Simulation summary

aqueous reaction of water with the AlN model cluster AlF₂(H₂O)-NHAl(OH)₂(H₂O) that breaks the Al–N bond, microsolvated by 3 additional waters, hydrolysis in pure water by ωB97M-V/C-PCM//B3LYP-D4 (remark: this method missed its lab check; the change with temperature is unreliable; the metal has fewer neighbors than in many solids, so may react far more easily than its film; the metal may hold too few waters; ωB97M-V's barriers on metals are below measured ones; forms with a further bridge, which can be much lower, were left out) => per-bond log10 TST rate (rate in s⁻¹) in water alone at T = 80 °C 4.8, per-bond log10 TST rate (rate in s⁻¹) in water alone at T = 160 °C 6.3
bare, unpassivated NiSi(010) (space group No. 62, Pnma setting, b shortest), C atom (bonded to H and 2 C, and to Ni of the surface) of intact adsorbed CpH, surface coverage 0.89 nm⁻² by r2SCAN on r2SCAN+rVV10 geometries (remark: the thin slab distorts; the surface is metastable, as it has a lower form) => ground-state QTAIM charge of C -0.20 e, net Bader charge of the core-ionized carbon atom, core-hole charge included -1.27 e, increase in the adsorbate's Bader electron population with the core hole (an overestimate of the charge transfer) 0.66
β-Si₃N₄(0001) covered with NH₂ (6.0 nm⁻²) and NH (6.0 nm⁻²), band of the antisymmetric N-H stretch of NH2 bonded to Si (one mode per cell) at the reacting site after the step Ru(dmbd)(CO)3 → Ru(dmbd)(CO)2* + CO (dmbd = 2,3-dimethylbutadiene), cell area 1.5 nm² by rev-vdW-DF2 (remark: the product may have lower forms) => ⟨d⟩ of the stretching bonds 1.024 Å
AlN, Ca_Al–Zn_Al, charge 0, spin 1, about C1 symmetry, nucleus: Al with 4 N at 1.86 to 1.89 Å, 3.99 Å from the atom with the most spin by DD-PBE0 on HSE06 geometries (remark: the isotropic part lacks core polarization) => isotropic ²⁷Al HFCC -13.5 MHz, ²⁷Al anisotropic hyperfine constant b (A∥ = a + 2b) 0.33 MHz
surface reaction cyclo[CH(SiH₃)CHCHCHCH]* → (Cp)* + SiH₃* over the (110) surface of tetragonal MoSi₂, Mo/Si-terminated by optB88-vdW//rev-vdW-DF2 (remark: not checked against measurements) => surface reaction energy ΔE, each adsorbate in its own cell 0.25 eV
CoCl₂ + Si₂H₆ → CoHCl + SiH₃SiH₂Cl (gas-phase ligand exchange) by ωB97X-D3(BJ) => length of the newly formed Co–H bond in the first product 1.57 Å, first-product Mayer bond order for the newly created Co–H bond 0.96, q_Co (Hirshfeld, product 1) 0.47 e, Si-Cl distance (new bond, second product) 2.06 Å, Si-Cl Mayer BO (bond formed, product 2) 1.11, reaction-site Si charge in product 2 (Hirshfeld partitioning) 0.25 e
HF₂⁻ attack on a Si(GeH₃)(SiH₃)(OH)-GeH₃ cluster representing SiGe with Si–Ge bond rupture in aqueous medium, 3 additional explicit H₂O, etchant at 1 mol L⁻¹, associative reaction path by ωB97M-V/SMD//B3LYP-D4 (remark: this method missed its lab check; ωB97M-V's barriers for Ge and SiGe are far above those from measured etch rates) => gas-phase electronic contribution to the activation free energy at 25 °C -95.2 kJ mol⁻¹, continuum solvation term of the activation Gibbs energy ΔG‡ at 25 °C 87.2 kJ mol⁻¹, contribution of the zero-point energy change to the free energy of activation at 25 °C 6.5 kJ mol⁻¹, thermal enthalpy part of the Gibbs energy barrier at 25 °C -2.3 kJ mol⁻¹, -TΔS term in the Gibbs free energy barrier at 25 °C 60.3 kJ mol⁻¹
SiO₂ (nitrided) on SiC (4H polytype, polar planes), C atom (bonded to 3 Si at 1.80 to 1.82 Å; 1.9 Å from the defect's centre; 3.4 Å into the 4H-SiC from the interface at the C face (000-1) of 4H-SiC) at interstitial H (charge -1; 2.1 Å into the 4H-SiC from the interface at the C face (000-1) of 4H-SiC) in a stack by r2SCAN ΔSCF on HSE06 geometries (remark: atoms' shifts narrowly missed their lab check; one small model of the interface) => E_B(C 1s, with defect) − E_B(C 1s, same atom without defect) -2.00 eV
amorphous TiO2, reaction Ti-O + HCl → Ti-Cl + H-O of one molecule with one Ti-O bond, at one 1.92 Å bond picked for a low transition state, with the attacked Ti bonded to 5 O, and the leaving O to 3 Ti at angles of 101° and 131° to the bond by rev-vdW-DF2 on r2SCAN+rVV10 geometries (remark: barely checked against measurements; a learned potential made the glass; probably about 0.2 eV too low, to judge by coupled cluster on molecules; the search is unsure in glasses with a metal; next to no barrier is left with zero-point energy; the attacked bond doesn't fully break) => activation energy relative to the molecule's lowest-energy state next to the bond 0.03 eV
ZrSiO₄ (I4₁/amd, #141), P_Si–V_Zr, charge -3, atom: O with 1 P at 1.50 Å and 1 Zr at 2.10 Å, 1.5 Å from the defect by PBEsol ΔSCF on r2SCAN geometries (remark: such values missed their lab check) => O 1s core-electron binding energy shift (ΔCEBE) relative to the pristine lattice -0.53 eV
Co_5/m-HfO₂(1̄11) with 2.3 terminal OH/nm² and 2.3 bridging OH/nm², lowest-energy flat-lying configuration by r2SCAN+rVV10 => d_min(Co-Co) in the cluster 2.24 Å, min. distance to a surface oxygen atom 1.95 Å, total Bader charge of the cluster 0.57 e, Hirshfeld-partitioned net spin moment on the supported cluster 9.4 μ_B, E_adh, frozen free-cluster reference (positive = bound) 5.74 eV
GaN, As_N–Fe_Ga, charge +1, spin 2, about C3v symmetry, nucleus: Ga with 4 N at 1.92 to 1.98 Å, 2.85 Å from the atom with the most spin, mean of 3 alike by HSE06 (remark: may be spin-contaminated; the isotropic part lacks core polarization) => ⁶⁹Ga isotropic hyperfine coupling 6.00 MHz, axial hyperfine coupling constant b of ⁶⁹Ga (with A∥ = a + 2b) 0.77 MHz
Al3Hf (I4/mmm), free-standing 0.47 nm thick (112) film, D022 structure, 2 atomic layers, 300 K, current along [1-10] by RPBE on rescaled r2SCAN geometries (remark: not checked against measurements) => width-normalized ballistic conductance at ΔE_F = -0.2 eV 3.62 G₀/nm, width-normalized ballistic conductance at ΔE_F = -0.1 eV 2.87 G₀/nm, width-normalized ballistic conductance at ΔE_F = +0.1 eV 2.45 G₀/nm, width-normalized ballistic conductance at ΔE_F = +0.2 eV 2.55 G₀/nm
amorphous Ga2O3, O atom (bonded to 2 Ga; to 3 Ga without the defect; 2.49 Å from the defect) at an O vacancy (charge +2; the missing O was bonded to 2 Ga; nearest metals Ga at 2.5 Å, Ga at 2.9 Å, Ga at 3.2 Å, Ga at 3.4 Å and Ga at 3.6 Å) by LAK on r2SCAN geometries (remark: such values missed their lab check; a learned potential made the glass; includes a lasting rearrangement of the glass) => nuclear quadrupole coupling constant C_Q of ¹⁷O 5.27 MHz
ZnO, Os_Zn, spin-1/2 center with charge +3, near-Cs symmetry by PBEsol on HSE06 geometries => net spin magnetization summed over all O sites 0.33 electrons, net spin magnetization summed over all Os sites 0.62 electrons, net spin magnetization summed over all Zn sites 0.05 electrons
α-cristobalite SiO₂(101) slab terminated by 2.4 OSiMe3 per nm² and 2.4 OH per nm², one impact of a neutral 50 eV Ar atom, incident along the normal, on a line that passes 1.79 Å from H 0.4 Å above the top and 1.19 Å from H 0.1 Å below the top, slab at 0 K, depths below the host's highest atom, negative above it by r2SCAN molecular dynamics (remark: one trajectory, not a mean) => E_kin,slab(t = 423 fs) 6.54 eV